{"compound": "clean monoclinic HfO2(-111) surface", "system": "surface Hf atom (bonded to 6 O, and to O of the adsorbate; 1.4 Å below the adsorbate-free surface's top heavy atom) beside adsorbed atomic O, coverage 0.76 per nm²", "method": "r2SCAN+rVV10", "shortest Hf–O bond length [Å]": 2.03, "maximum Hf–O bond length [Å]": 2.29, "bond length between surface Hf and adsorbate O [Å]": 2.18}